Calculated properties

Formula	Symmetry	System	Method	Remark	Result
an extra Co atom in amorphous SiO2 of low density	-	charge +2, Fermi level at mid-gap, mean over cells' lowest sites	DD-PBE0 on r2SCAN geometries	not checked against measurements; the glass is a bond-switching model	solution energy (against a free Co atom) -1.66 eV
substrate-free SnO2 film (tetragonal rutile, P42/mnm) with (110) orientation and 6 layers of cations	-	2×1 cell, bare, 1 Zn_Sn + 1 V_O per 43 Å² cell, dopants in the second cation layer	r2SCAN+rVV10	this method missed its lab check	segregation energy from the film's middle (negative if favorable) -0.115 eV per Zn
α-cristobalite SiO2(101) surface with 4.9 single silanol groups/nm²	-	reaction Ta-O-H* + SiCl4 → Ta-O-SiCl3* + HCl (next cycle's ligand exchange; following O-H* + TaCl5 → O-TaCl4* + HCl and then O-TaCl4* + H2O → O-TaCl3(OH)* + HCl and then O-TaCl3(OH)* + H2O → O-TaCl2(OH)2* + HCl and then O-TaCl2(OH)2* + H2O → O-TaCl(OH)3* + HCl and then O-TaCl(OH)3* + H2O → O-Ta(OH)4* + HCl; the grafted Ta is bonded to one O and one OH of the surface), 1.63 nm² supercell	HSE06-D3(BJ)//r2SCAN+rVV10	-	calculated gap of the thin slab with its surface states (before the step) 6.96 eV; highest occupied level of the slab (before the step, relative to vacuum) -8.42 eV; lowest unoccupied level of the slab (before the step, relative to vacuum) -1.46 eV; calculated gap of the thin slab with its surface states (after the step, with any gaseous product gone) 6.64 eV; highest occupied level of the slab (after the step, with any gaseous product gone, relative to vacuum) -8.88 eV; lowest unoccupied level of the slab (after the step, with any gaseous product gone, relative to vacuum) -2.24 eV
monoclinic hafnia	P2_1/c	(N_O–N_O) defect complex, 3-fold Hf-coordinated O site (mean distance 2.08 Å) and 3-fold Hf-coordinated O site (mean distance 2.08 Å), total magnetic moment 1 μB for q = +3 and 2 μB for q = +2, metastable configuration for q = +2	HSE06	it has rearranged away from the named sites; such energies were too low in their lab check	vertical emission energy if radiative (electron capture at charge +3) 1.96 eV; vertical photoionization energy (electron release from charge +2) 4.87 eV
bare (110) surface of GaP	-	etch step *PH2 + *PH → *P + PH3(g) (PH3 forming from PH2 and a neighbouring PH; once the site has reacted with 3 HCl), 1.25 nm² surface cell	rev-vdW-DF2//r2SCAN+rVV10	not checked against measurements; the initial surface may have a lower form	activation barrier 1.69 eV
H-terminated Si(110) (one H per surface Si atom)	-	etch step (*Si)Si(OH)3 + H2O2(g) → *Si(OH) + Si(OH)4(g) (H2O2 breaking the last Si-Si back bond; once the site has reacted with 2 H2O), 1.25 nm² surface cell	r2SCAN+rVV10	-	change in the cell's outward dipole (at the transition state, from the surface before the step) 0.00 e Å
clean (111) surface of aluminum	-	band of the umbrella of CH3 bonded to C (3 modes per cell) at the reacting site after the step Ru(dmbd)(CO)3 → Ru(dmbd)(CO)2* + CO* (dmbd = 2,3-dimethylbutadiene), cell area 1.1 nm²	r2SCAN+rVV10	the product may have lower forms	share of the named motion in the band 63 %
gaseous MgCl(OtBu)	-	name: (tert-butoxo)chloromagnesium	G0W0@ωB97X-D3(BJ)//ωB97X-D3(BJ)	not checked against measurements	binding energy of occupied level 2 (counted from the highest, with levels of like energy grouped) 11.6 eV; binding energy of occupied level 3 (counted from the highest, with levels of like energy grouped) 12.4 eV; binding energy of occupied level 4 (counted from the highest, with levels of like energy grouped) 12.6 eV; binding energy of occupied level 5 (counted from the highest, with levels of like energy grouped) 13.1 eV; binding energy of occupied level 6 (counted from the highest, with levels of like energy grouped) 13.3 eV; binding energy of occupied level 7 (counted from the highest, with levels of like energy grouped) 13.9 eV
rock-salt MgO with 1 B on Mg sites and 1 N on O sites in a 16-formula-unit supercell	-	lowest-energy configuration found, relaxed at zero stress, space group Cm, pseudocubic axes a ≤ b ≤ c, single domain, clamped, 0 K	r2SCAN+rVV10 with PBEsol's Born charges and ε∞	this method missed its lab check; r2SCAN+rVV10 misses the rise in permittivity seen in real (Be,Mg)O films	lowest principal static permittivity 9.39; middle principal static permittivity 9.85; highest principal static permittivity 10.3
amorphous In-Zn oxide (In:Zn = 2:1)	-	In atom (bonded to 5 O; to 6 O without the defect; 3.93 Å from the defect) at an O vacancy (charge +2; the missing O was bonded to 4 In and 1 Zn; nearest metals In at 2.3 Å, In at 2.3 Å, Zn at 2.4 Å, In at 2.4 Å and In at 2.5 Å)	r2SCAN	such values missed their lab check, which had only other elements; a learned potential made the glass	quadrupole coupling C_Q of ¹¹⁵In -153 MHz; field-gradient asymmetry η 0.73
Ta	Im-3m	Pd on Ta's site at the 1/2⟨111⟩ 71° mixed dislocation, Burgers vector 1/2⟨111⟩, line along ⟨111⟩, glide plane (110), one defect per 8.5 Å of line	PBEsol	-	distance from Pd to its nearest atom (in the bulk) 2.84 Å; Löwdin charge of Pd (in the bulk) 0.38 e
rutile TiO2	P42/mnm	Os on Ti's site, charge 0, spin 1, about D2h symmetry, nucleus: Os with 6 O at 1.95 to 2.01 Å, part of the defect and with the most spin	HSE06	transition-metal guests' couplings missed their lab check; much of the isotropic part may be the PAW potential's error; the PAW potential made test molecules' isotropic parts too large; the orbital term is left out, and may be large; the isotropic part lacks core polarization; in a test radical the isotropic part was over 25% off the all-electron value	isotropic ¹⁸⁹Os hyperfine coupling a -351 MHz
AlN(10-10) with one NH2 on each surface Al atom and one H on each surface N atom	-	surface Al atom (bonded to 3 N, and to F of the adsorbate; 1.8 Å below the adsorbate-free surface's top heavy atom) beside reacted WF6 (split into F5H2NW (with NH2 from the slab, on N) and F (on Al)), θ = 1.08 nm⁻²	r2SCAN ΔSCF on r2SCAN+rVV10 geometries	its lab check passed, but had no case like this; other products may be lower	core-level Al 2p3/2 binding-energy shift (relative to the substrate's own line) 0.33 eV; initial-state part of the Al 2p3/2 shift (relative to the substrate's own line) -0.11 eV; final-state (screening) part of the Al 2p3/2 shift (relative to the substrate's own line) 0.44 eV
an isolated pair of neutral Os and Ir atoms	-	lowest electronic state found	scalar-relativistic r2SCAN	-	highest occupied orbital energy (1 Å apart) -5.42 eV; highest occupied orbital energy (1.1 Å apart) -4.60 eV; highest occupied orbital energy (1.2 Å apart) -4.24 eV; highest occupied orbital energy (1.3 Å apart) -3.39 eV; highest occupied orbital energy (1.4 Å apart) -3.54 eV; highest occupied orbital energy (1.5 Å apart) -3.68 eV
Zn2SnO4 (P4122) with 1.56% of the O atoms replaced by F (7.7×10²⁰ cm⁻³)	-	periodic array of neutral dopants, site beside 3 Zn and 1 Sn, at the undoped r2SCAN lattice, site symmetry 1, no SOC	TASK on r2SCAN geometries	not checked against measurements; another form is close in energy, and other methods may prefer it	band velocity relative to the undoped band's (corrected for the array's band folding, at the Fermi surface) 0.99; spectral weight kept by the unfolded band (at the Fermi surface) 98 %; share of the band on F (at the Fermi surface) 0.7 %; share of the band on the replaced atom before doping (at the Fermi surface) 0.8 %
amorphous indium gallium zinc oxide with an atomic ratio of In:Ga:Zn = 2:3:1	-	H atom (of a hydroxyl; nearest O at 0.971 and 2.47 Å; its O has Ga at 2.18 Å (which has 5 O), In at 2.21 Å (6 O), In at 2.45 Å (4 O)) at interstitial H (charge -1; as a hydroxyl; nearest metals Ga at 2.5 Å, In at 2.7 Å, Ga at 2.9 Å, In at 2.9 Å and Ga at 3.1 Å)	r2SCAN	such values missed their lab check, which had only other elements; a learned potential made the glass; metals trap two of the electrons, and in HSE06 such forms are almost never as stable as charge +1	quadrupole coupling C_Q of ²H 0.291 MHz; field-gradient asymmetry η 0.02
A-type lanthana	-	(V_O–Sr_La) defect complex, q = +1, 4-fold coordinated O site, host O–La bond lengths 2.37–2.45 Å	r2SCAN	-	Bader charge of O (one atom 4.8 Å from the defect's centre) -1.37 e; Bader charge of La (one atom 5.0 Å from the defect's centre) 2.08 e; Bader charge of O (mean over 3 atoms 5.7 Å from the defect's centre) -1.42 e
the reaction HfF* + H* → Hf* + HF* on Si-terminated HfSi(210) (axes b < c < a)	-	-	harmonic transition-state theory on RPBE//rev-vdW-DF2	-	log10 of the backward rate constant in s⁻¹ (300 °C, per site at unit coverages) 10.8
gaseous HfCl3(dmp)	-	name: trichloro(3-dimethylaminopropyl)hafnium	G0W0@ωB97X-D3(BJ)//ωB97X-D3(BJ)	not checked against measurements	binding energy of occupied level 7 (counted from the highest, with levels of like energy grouped) 12.4 eV; binding energy of occupied level 8 (counted from the highest, with levels of like energy grouped) 12.6 eV; binding energy of occupied level 9 (counted from the highest, with levels of like energy grouped) 12.7 eV; binding energy of occupied level 10 (counted from the highest, with levels of like energy grouped) 13.2 eV; binding energy of occupied level 11 (counted from the highest, with levels of like energy grouped) 13.5 eV; binding energy of occupied level 12 (counted from the highest, with levels of like energy grouped) 13.8 eV
α-gallium(III) oxide	R-3c	point defect Ni_Ga, defect charge -1, spin magnetic moment 2 μ_B	r2SCAN	-	on-site force constant of Ni (softest direction) 12.8 eV/Å²; on-site force constant of Ni (intermediate direction) 15.4 eV/Å²; on-site force constant of Ni (stiffest direction) 15.4 eV/Å²
amorphous Ga-Zn-O with Ga:Zn = 5:1	-	Ga atom (neighbours O at 1.80, 1.82 and 1.86 Å; nearest metal Ga at 2.59 Å; 2.47 Å from the defect) at an O vacancy holding one H (charge 0; as H on metal; the missing O was bonded to 3 Ga; nearest metals Ga at 1.8 Å, Ga at 1.9 Å, Ga at 2.5 Å, Ga at 3.0 Å and Zn at 3.0 Å)	r2SCAN	a learned potential made the glass; this form is never the stable one in HSE06	net s spin on the atom (in its PAW sphere) 0.022 electrons; net p spin on the atom (in its PAW sphere) 0.056 electrons; net d spin on the atom (in its PAW sphere) 0.024 electrons
bare TiN(100) surface	-	N atom (in C9H17N2Zr; bonded to 2 C and Zr, and to Ti of the surface; one of 2 alike) of the adsorbed product of the step ZrCp(NMe2)3 → Zr(C5H5)(NMe2)2* + NMe2*, θ = 0.86 nm⁻²	r2SCAN ΔSCF on r2SCAN+rVV10 geometries	not checked against measurements; the program warned about the relaxation's electronic state; the product may have lower forms	core-level N 1s binding-energy shift (relative to N bonded to 2 C and Zr in gaseous ZrCp(NMe2)3, a mean over 3 such atoms, after adding the adsorbate-free surface's work function) -1.07 eV; initial-state part of the N 1s shift (relative to N bonded to 2 C and Zr in gaseous ZrCp(NMe2)3, a mean over 3 such atoms, after adding the adsorbate-free surface's work function) 0.85 eV; final-state (screening) part of the N 1s shift (relative to N bonded to 2 C and Zr in gaseous ZrCp(NMe2)3, a mean over 3 such atoms, after adding the adsorbate-free surface's work function) -1.92 eV
bulk solid phase of AgCl	Fm-3m	etch reaction AgCl(s) + Hhfac(g) → Ag(hfac)(g) + HCl(g)	rev-vdW-DF2//r2SCAN+rVV10	only r2SCAN+rVV10 has a lab check's verdict	overall reaction energy per atom removed 2.45 eV
bare Ru(0001)	-	band of the skeletal bend at C bonded to Co, O and three Ru (one mode per cell) at the reacting site after the step CoCp(CO)2 → Co(C5H5)(CO)* + CO*, 1.0 nm² cell	rev-vdW-DF2	such values missed their lab check in r2SCAN+rVV10; the product may have lower forms	harmonic wavenumber 318 cm-1